Computed values

Within vdW-DF-cx, Hf$_{2}$Se$_{4}$I$_{3}$Br in P1 (remark: doubtful: it includes the strain energy of another functional's geometry) is found to have a mixing energy relative to HfSe$_{2}$I$_{2}$ and HfSe$_{2}$Br$_{2}$ in the C2/m structure of 6.300 meV per atom.